Computed values

Q: What does r²SCAN give for YPd (Pnma, #62)?
A: The partial DOS of Y 4d states at E_F per eV and Y atom is 0.87 and the partial DOS of Pd 4d states at E_F per eV and Pd atom is 0.10.

Task: estimate the r²SCAN result for Mg2Ir2Zn (Immm, #71).
Answer: C11 225 GPa, C12 149 GPa, C13 54.0 GPa, C22 265 GPa, C23 79.8 GPa and C33 149 GPa

Task: estimate the HSE06 result for Ba2CoF6 (I4/mmm).
Answer: calculated smallest valence-to-conduction band separation at the same k-point 5.04 eV

Q: What does r²SCAN give for LaMn2AsN2 (P21/m, #11)?
A: The number of 5d electrons per lanthanum atom in filled states is 1.5, the centre of gravity of the occupied La 5d states with respect to the Fermi energy is -3.74 eV, the number of 4f electrons per lanthanum atom in filled states is 0.2, the centre of gravity of the occupied La 4f states with respect to the Fermi energy is -2.36 eV, the number of 3d electrons per manganese atom in filled states is 5.6 and the centre of gravity of the occupied Mn 3d states with respect to the Fermi energy is -2.72 eV.

Q: What does HSE06 give for Cr2(NH3)6(NH2)3I3 (P63/mmc)?
A: The calculated band gap is 4.8 eV.

Task: estimate the r²SCAN result for La2CuPuS5 (Cmc21, #36).
Answer: average Bader charge of La 1.91 e, average Bader charge of Cu 0.43 e, average Bader charge of Pu 1.78 e and average Bader charge of S -1.21 e

Task: estimate the r²SCAN result for MoGa3 (C2/m, #12).
Answer: mean Bader atomic volume of molybdenum 16.9 Å^3 and mean Bader atomic volume of gallium 14.6 Å^3

Q: What does r2SCAN+rVV10 give for recoil-free γ-ray resonance absorption by tin-119 in Tl2BeSnSe4 (I-4, #82)?
A: The δ(Sn) relative to CaSnO3 or SnO2 is 1.68 mm/s, the ΔE_Q(Sn) is -0.54 mm/s, the V_zz(Sn) is 6.50 ×10²¹ V/m² and the EFG asymmetry parameter η at the Sn site is 0.00.

Q: What does r²SCAN give for Ti3GaC (P4/mbm, #127)?
A: The bulk modulus B is 165 GPa.

Q: What does r²SCAN give for SrPt2Zn (R-3m, #166)?
A: The number of 5d electrons per platinum atom in filled states is 9.3, the centre of gravity of the occupied Pt 5d states with respect to the Fermi energy is -3.12 eV, the number of 3d electrons per zinc atom in filled states is 10 and the centre of gravity of the occupied Zn 3d states with respect to the Fermi energy is -7.38 eV.

Task: estimate the r2SCAN+rVV10 result for CsRb2AuO2 (Pnma, #62).
Answer: number of 5p electrons per cesium atom in filled states 5.9, centroid of the occupied Cs 5p PDOS (E_VBM = 0) -9.13 eV, number of 4p electrons per rubidium atom in filled states 5.9, centroid of the occupied Rb 4p PDOS (E_VBM = 0) -10.94 eV, number of 5d electrons per gold atom in filled states 9.4 and centroid of the occupied Au 5d PDOS (E_VBM = 0) -3.42 eV

Q: What does r2SCAN+SOC give for Li2InRhO4 (P2/m, #10)?
A: The valence-band spin-splitting energy is 0.00 meV, the spin-splitting parameter α of the valence band is 0.00 eV Å, the magnitude of the conduction-band spin splitting is 0.00 meV and the conduction-band spin-splitting coefficient α is 0.00 eV Å.

Q: What does r²SCAN give for Sc3TiAl4 (P4/mmm)?
A: The σ_abs/V for a small spherical nanoparticle in water at λ = 400–700 nm is 14 μm²/μm³ and the σ_abs/V for a small spherical nanoparticle in water at λ = 700–1350 nm is 3.5 μm²/μm³.

Task: estimate the r²SCAN result for Ba2Pd5Si4 (Fmmm).
Answer: real dielectric function ε_1(633 nm) -2.3 and ε″(633 nm) 7.7

Task: estimate the r2SCAN+rVV10 result for FrAs4O6Br (P6/mmm, #191).
Answer: V_zz(Fr) -1.95 ×10²¹ V/m², EFG asymmetry parameter η at the Fr site 0.00, V_zz(As) -24.9 ×10²¹ V/m², EFG asymmetry parameter η at the As site 0.00, absolute value of eQV_zz/h at the arsenic nucleus 187 MHz and highest pure quadrupole resonance frequency of arsenic 93.5 MHz

Q: What does r2SCAN+U+rVV10 give for Cs2LiMnBr5 (Cmc21, #36)?
A: The d_NN(Li–Br) is 2.42 Å, the d_NN(Mn–Br) is 2.58 Å and the d_NN(Cs–Br) is 3.48 Å.